Calculated properties

Formula & Space group & Case & Functional & Remark & Result \\
\hline
Mn₂FeGa & - & (110)-cut slab, about 8 Å thick, with Al for the outermost Ga & r2SCAN & - & electronic density of states near the Fermi level (within about 0.2 eV) 0.727 states/eV per atom; spin polarization around the Fermi energy -10.69 %; max. atomic spin moment m_s 3.617 Bohr magnetons \\
Cs2CeI5Br & Cm & - & PBEsol+U & - & calculated E_g 1.09 eV \\
rhombohedral BiFeO3 & R3c & As substituting for O, 1 in 18 & PBEsol & - & substitutional energy 4.28 eV \\
monoclinic RuCuZn₂ & C2/m & Vac_Ru (q = 0) defect, 36-atom cell & HSE06 & - & electronic density of states near the Fermi level (within about 0.4 eV) 0.340 states/eV per atom \\
monoclinic W₅Mo₇ & C2/m & (100) slab, 6.7 Å film & PBEsol & - & surface energy σ 3.40 J/m^2 \\
tetragonal BaAu₂Bi₄ & P4₂/mnm & - & r2SCAN & - & formation energy -0.34 eV/atom \\
trigonal HfZr₂SnS₈ & P3m1 & Sb_S defect (site 1 of 8), 1 in 24 & r2SCAN+D3(BJ) & - & substitutional energy 2.46 eV \\
orthorhombic TiCo₂NiSi₂ & Pmn2₁ & (100) slab, 3.6 Å film & HISS & doubtful: it includes the strain energy of another functional's geometry & surface energy σ 2.23 J/m^2 \\
cubic Mg₃Al₂Si₃O₁₂ & Ia3̄d & Al_Si (q = 0) defect, 80-atom cell & PBEsol+D3(BJ) & - & total magnetic moment per cell 1 Bohr magnetons; max. atomic spin moment m_s 0.092 Bohr magnetons \\
LaY5Bi6 & C2/m & Te substituting for Bi (site 2 of 2), 1 in 18 & PBEsol & - & substitutional energy -1.13 eV \\
monoclinic NiV₂Se₆ & C2/m & Ti_V defect, 1 in 6 & r2SCAN+D3(BJ) & - & cell length a 12.35 Å; b-axis length 3.239 Å; cell length c 10.10 Å; ⟨d_NN⟩ (dopant site, 7-fold coordination) 2.581 Å; ΔV_atom/V_atom 1.219 % \\
orthorhombic Hf₅TaRu₆ & Immm & - & PET-MAD-S 1.6 (machine-learned potential) & - & formation energy -0.80 eV/atom \\
orthorhombic Y₂ScN₃ & Immm & (010) slab, 4.8 Å film & r2SCAN & - & surface energy σ 1.08 J/m^2 \\
Hg5S3Se2 & C2 & (100) surface, 9.5 Å film & HSE06 & - & electron affinity (EA) 4.42 eV \\
Li6VSbO8 & P2 & - & HSE06 & doubtful & hole effective mass m_h* harmonically averaged over directions 1.739 m_0 \\
rhombohedral ordered Si₀.₅Ge₀.₅ & R3m & Vac_Si (q = 0) defect (site 1 of 8), 48-atom cell, Si-rich & PBEsol & doubtful & formation enthalpy 2.11 eV \\
triclinic K₂H₄CdCr₂O₁₀ & P1̄ & - & PET-MAD-S 1.6 (machine-learned potential) & - & bulk modulus B_0 37 GPa \\
monoclinic MgAgF₄ & P2₁/c & (001) slab, 10.8 Å film & PBEsol & - & electron work function 7.00 eV \\
NiAs-type ScTe & P63/mmc & B substituting for Te, 5.56% B & HSE06 & - & electronic density of states near the Fermi level (within about 0.4 eV) 0.488 states/eV per atom \\
rhombohedral BaOsF₆ & R3̄m & (112̄0) slab, 11.3 Å film & HISS & - & calculated E_g 2.84 eV \\
tetragonal LaRhAl₄Si₂ & P4/mmm & Cᵢ (q = 0) defect, 32-atom cell, from the pure elements & HSE06 & doubtful: it includes the strain energy of another functional's geometry & formation enthalpy 2.21 eV \\
tetragonal La₃W₂N₆ & I4/mmm & Laᵢ (q = 0) defect, 33-atom cell, from the pure elements & PBEsol & - & formation enthalpy 3.83 eV \\
Nb2VSi2 & P4/mbm & - & PET-OMat-S (machine-learned potential) & - & elastic stiffness c44 135.4 GPa; VRH Poisson's ratio 0.254; longitudinal wave velocity of the polycrystalline aggregate 7.230 km s⁻¹; S-wave velocity of the polycrystalline material 4.150 km s⁻¹; θ_D from the mean sound velocity 554.0 K \\
monoclinic Ti₄AlSb & C2/m & (110) slab, 6.8 Å film & MACE-MPA-0 (machine-learned potential) & - & surface energy σ 1.59 J/m^2 \\